DFT results

Q: What does r2SCAN give for Ba12Cl5F19 in No. 189?
A: The piezoelectric stress coefficient e33 maximized over crystal orientation is 0.08 C/m2, the maximum d33 over all directions is 1.8 pC/N, the highest shear-mode piezoelectric charge coefficient is 3.6 pC/N, the magnitude of the hydrostatic piezoelectric strain constant is 0.0 pC/N, the maximum g33 over all directions is 21.9 mV m/N and the maximum piezoelectric coupling k² for the thickness mode is 0.1 %.

Task: estimate the r2SCAN result for Sc3AsO7 in C2221.
Answer: piezoelectric stress coefficient e33 maximized over crystal orientation 0.29 C/m2, maximum d33 over all directions 1.6 pC/N, highest shear-mode piezoelectric charge coefficient 7.0 pC/N, magnitude of the hydrostatic piezoelectric strain constant 0.0 pC/N, maximum g33 over all directions 8.7 mV m/N and maximum piezoelectric coupling k² for the thickness mode 0.1 %